## Pb₂ZrNbO₆ (lead zirconium niobium oxide) (space group R3m)
GGA-PBEsol results
remark: without LO-TO splitting
highest-frequency Γ mode without LO–TO splitting: 763 1/cm

## TiTaCSi (space group Pmm2)
vdW-DF2 results
D(E) averaged from about 0.2 eV below to about 0.2 eV above E_F: 0.556 states/eV per atom

## BaMnGa₂Ge (barium manganese gallium germanide) (space group P4/mmm)
WC results
lowest ω_opt(Γ) (< 0 if imaginary): 93.57 1/cm

## intermetallic NiAu₄Li (space group P4/mmm)
r²SCAN results
E_f: -0.14 eV atom⁻¹